cubic YSn₃ | r²SCAN | ω_p: 7.67 eV | √⟨v_F²⟩: 10.4 ×10⁵ m/s | interconnect figure of merit ρλ: 9.29 ×10⁻¹⁶ Ω m²
KNa₂AgO₂ (space group Pnnm, no. 58) | r²SCAN | Bader partial charge averaged over K sites: 0.79 e | Bader partial charge averaged over Na sites: 0.85 e | Bader partial charge averaged over Ag sites: 0.20 e | Bader partial charge averaged over O sites: -1.34 e
Ti₄VAu₃ (space group P4/mmm, no. 123) | r²SCAN | CIELAB lightness L*: 77 | CIELAB a* (+ red, − green): 2 | b* value: 2 | C* (CIELAB color): 3
YZnSn (space group P6₃/mmc, no. 194) | r²SCAN | elastic constant C11: 151 GPa | elastic constant C12: 47.3 GPa | elastic constant C13: 44.1 GPa | elastic constant C33: 87.0 GPa | elastic constant C44: 58.6 GPa
K2U2PuTe6 (space group C2/m) | r2SCAN+rVV10 | E_form: -1.24 eV/atom
Fe₅CoPt₄ (space group Pmmm, no. 47) | r²SCAN | mean atoms-in-molecules (AIM) basin volume for Fe: 10.3 Å^3 | mean atoms-in-molecules (AIM) basin volume for Co: 12.0 Å^3 | mean atoms-in-molecules (AIM) basin volume for Pt: 17.9 Å^3
La₃MnAl₃Sn₂ (space group P-62m, no. 189) | r²SCAN | V/N: 25.1 Å³ per atom
BaSrZn₂Ge₂ (space group P-3m1, no. 164) | r²SCAN (remark: metallic, and in good metals electrons carry most of the heat) | Pugh's ratio B/G: 1.31 | longitudinal wave speed c_L: 4.28 km s⁻¹ | transverse sound velocity: 2.63 km s⁻¹ | mean sound speed: 2.91 km s⁻¹ | Debye temperature: 292 K | minimum lattice thermal conductivity: 0.61 W m-1 K-1
C₇H₅N₃S₂ (space group P2₁/c, no. 14) | r2SCAN+rVV10 | E(VB) − E(VB−1): 0.00 eV
KLiZnS2 (space group I-4m2) | r²SCAN | bulk modulus B: 34 GPa
Nb₄Re (space group R-3m, no. 166) | r²SCAN | mean atoms-in-molecules (AIM) basin volume for Nb: 15.8 Å^3 | mean atoms-in-molecules (AIM) basin volume for Re: 22.4 Å^3
SrCoGa₄ (space group Pmma, no. 51) | r²SCAN | magnitude of the Co quadrupole coupling constant: 7.64 MHz | highest NQR transition frequency for Co: 1.61 MHz